| Formula | Space group | Functional | Remark | ΔE relative to the B1 phase [meV per atom] |
|---|---|---|---|---|
| N1 Ti1 | No. 194 | RPA@PBEsol | doubtful: it includes the strain energy of another functional's geometry | 180.8 |